DFT results

Calculations on InGa3AsSb3 (space group Cm) with optB88-vdW yield an average DOS within approximately ±0.2 eV of the Fermi level of 0.408 states/eV per atom.
With DFT (LDA), we obtain for hcp Zn (space group P6_3/mmc) (started as Cmcm) an average DOS within approximately ±0.2 eV of the Fermi level of 0.186 states/eV per atom, a ⟨vF⟩ of 14.44 10⁵ m/s, a Drude ħω_p (rms average over x, y and z) of 9.223 eV, a free-carrier plasma energy in the ab plane of 8.654 eV, an intraband plasma frequency ωp (E ∥ c) of 10.27 eV and an orientation-averaged ρλ product of 9.090 10⁻¹⁶ Ω m². Experiment gives it a plasma energy of 10 eV.
Calculations on Hf3ZrN (space group Pm-3m) with DFT-HSE06 yield an average DOS within approximately ±0.2 eV of the Fermi level of 0.667 states/eV per atom.
With SOGGA, we obtain for CaCoCu2 (space group R3m) an average DOS within approximately ±0.2 eV of the Fermi level of 0.912 states/eV per atom, a ⟨vF⟩ of 2.419 10⁵ m/s, an electron spin polarization in an energy window around EF of -56.22 % and a maximum local spin moment of 0.984 μB.
With DFT-PBEsol, we obtain for RuPt2 (space group I4/mmm) an average DOS within approximately ±0.2 eV of the Fermi level of 1.346 states/eV per atom, a ⟨vF⟩ of 4.144 10⁵ m/s, a Drude ħω_p (rms average over x, y and z) of 7.434 eV, a free-carrier plasma energy in the ab plane of 7.876 eV, an intraband plasma frequency ωp (E ∥ c) of 6.458 eV and an orientation-averaged ρλ product of 4.613 10⁻¹⁶ Ω m².
With BEEF-vdW, we obtain for CoNiB2 (space group Amm2) (at 12 GPa) an average DOS within approximately ±0.2 eV of the Fermi level of 0.501 states/eV per atom, a ⟨vF⟩ of 3.367 10⁵ m/s, a Drude ħω_p (rms average over x, y and z) of 4.901 eV and an orientation-averaged ρλ product of 8.048 10⁻¹⁶ Ω m².
With HSEsol, we obtain for LaCu2Sn3 (space group P6/mmm) (on the lattice of LaCu2Ga3) an average DOS within approximately ±0.2 eV of the Fermi level of 0.196 states/eV per atom.
Calculations on Zr4CuAg (space group P4/mmm) with rMS-RPBEl yield an average DOS within approximately ±0.2 eV of the Fermi level of 0.626 states/eV per atom.
With DFT-PBEsol, we obtain for K2NiF4-type Ba2RuO4 (space group I4/mmm) an average DOS within approximately ±0.2 eV of the Fermi level of 0.561 states/eV per atom.
Calculations on Nb3S2 (space group I4/mmm) with HSE12s yield an average DOS within approximately ±0.2 eV of the Fermi level of 0.354 states/eV per atom.
With OFR2, we obtain for ZrNb3C4 (space group Pmmm) an average DOS within approximately ±0.2 eV of the Fermi level of 0.362 states/eV per atom.
With DFT-r2SCAN, we obtain for Au3InSb2 (space group I4/mmm) (+1.8% shear strain between [100] and [001]) an average DOS within approximately ±0.2 eV of the Fermi level of 0.389 states/eV per atom, a strain energy Es of 0.184 meV per atom and a stress in shear of 0.141 GPa.
Calculations on BaCd2 (space group P6/mmm) with DFT-HSE06 (remark: doubtful: it relaxed to a cell whose proportions differ from the given one's by over 8%) yield an average DOS within approximately ±0.2 eV of the Fermi level of 0.776 states/eV per atom, a ⟨vF⟩ of 5.165 10⁵ m/s, a modulus of rigidity (Hill average) of 8.03 GPa, a Young's modulus (Voigt–Reuss–Hill average) of 21.57 GPa, a single-crystal elastic constant C11 of 48.66 GPa and a single-crystal elastic constant C12 of 24.14 GPa.
With HSE12s, we obtain for HfVCSi (space group Pmn21) (on the lattice of HfTiCSi) an average DOS within approximately ±0.2 eV of the Fermi level of 0.524 states/eV per atom.
With HSE03, we obtain for AlGa (space group P-6m2) (on the lattice of MgGa) an average DOS within approximately ±0.2 eV of the Fermi level of 0.390 states/eV per atom and a ⟨vF⟩ of 16.35 10⁵ m/s.
With DFT-HSE06, we obtain for TiC (space group P6/mmm) (on the lattice of TiO) an average DOS within approximately ±0.2 eV of the Fermi level of 0.517 states/eV per atom.
Calculations on Sr2CuZn (space group Amm2) (on the lattice of Sr2IrZn) with HISS+SOC yield an average DOS within approximately ±0.2 eV of the Fermi level of 0.566 states/eV per atom and a ⟨vF⟩ of 4.892 10⁵ m/s.
With MS0, we obtain for La3Hg2 (space group I4/mmm) an average DOS within approximately ±0.2 eV of the Fermi level of 1.206 states/eV per atom.
With HISS+SOC, we obtain for Ba2AuSb (space group P4/mmm) an average DOS within approximately ±0.2 eV of the Fermi level of 0.242 states/eV per atom and a ⟨vF⟩ of 6.236 10⁵ m/s.
With PBEsol+SOC, we obtain for BaSi2 (space group P6/mmm) (-1% uniaxial strain along [11-20]) an average DOS within approximately ±0.2 eV of the Fermi level of 0.600 states/eV per atom and a ⟨vF⟩ of 5.588 10⁵ m/s.
With DFT-PBEsol, we obtain for Hf4CN2 (space group I4/mmm) an average DOS within approximately ±0.2 eV of the Fermi level of 0.466 states/eV per atom, a modulus of rigidity (Hill average) of 125.1 GPa, a Young's modulus (Voigt–Reuss–Hill average) of 317.2 GPa, a single-crystal elastic constant C11 of 429.4 GPa, a single-crystal elastic constant C12 of 158.1 GPa and a single-crystal elastic constant C13 of 121.5 GPa.
With MS2, we obtain for AgCu (space group P6_3/mmc) an average DOS within approximately ±0.2 eV of the Fermi level of 0.263 states/eV per atom and a ⟨vF⟩ of 7.884 10⁵ m/s.
Calculations on PtMn (space group R-3m) with r2SCAN+rVV10 (remark: not the ground state; doubtful) yield an average DOS within approximately ±0.2 eV of the Fermi level of 1.220 states/eV per atom and a ⟨vF⟩ of 3.422 10⁵ m/s.
With DFT-r2SCAN, we obtain for Y2GaAlC (space group P4/mmm) an average DOS within approximately ±0.2 eV of the Fermi level of 0.226 states/eV per atom.
Calculations on BaCuSn (space group P-6m2) with AM05 yield an average DOS within approximately ±0.2 eV of the Fermi level of 0.834 states/eV per atom and a ⟨vF⟩ of 3.675 10⁵ m/s.
Calculations on Ti4AsInN2 (space group P-6m2) with DFT-HSE06 yield an average DOS within approximately ±0.2 eV of the Fermi level of 0.357 states/eV per atom.
Calculations on Ni4Au (space group R-3m) with MS1 yield an average DOS within approximately ±0.2 eV of the Fermi level of 1.052 states/eV per atom, an electron spin polarization in an energy window around EF of -71.25 % and a maximum local spin moment of 0.842 μB.
Calculations on ScTiCo4 (space group F-43m) with r2SCAN+rVV10 yield an average DOS within approximately ±0.2 eV of the Fermi level of 1.032 states/eV per atom.
Calculations on MgY3O (space group Pm-3m) with DFT-PBEsol yield an average DOS within approximately ±0.2 eV of the Fermi level of 0.627 states/eV per atom.
Calculations on SrSn2Ge2 (space group P-3m1) with SG4 yield an average DOS within approximately ±0.2 eV of the Fermi level of 0.259 states/eV per atom.
Calculations on ZrMgSi (space group P-6m2) with DFT-PBEsol yield an average DOS within approximately ±0.2 eV of the Fermi level of 0.380 states/eV per atom, a ⟨vF⟩ of 5.518 10⁵ m/s, a modulus of rigidity (Hill average) of 43.55 GPa, a Young's modulus (Voigt–Reuss–Hill average) of 113.5 GPa, a single-crystal elastic constant C11 of 180.2 GPa and a single-crystal elastic constant C12 of 70.08 GPa.
With N12, we obtain for Ba2Cu3S5 (space group Cmmm) an average DOS within approximately ±0.2 eV of the Fermi level of 0.330 states/eV per atom.